Simulation summary

Crystal & System & Theory & Remark & E_seg (vs. film center, negative = favorable) [eV per Y] \\
\hline
substrate-free ultrathin film of anatase-type TiO2 (parent space group I41/amd, (101) orientation, 6 cation layers) & bare 2×1 supercell of 39 Å² with 1 Y substituting for Ti and 1 interstitial H, dopants in the surface cation layer & r²SCAN+rVV10 & this method missed its lab check & -0.759 \\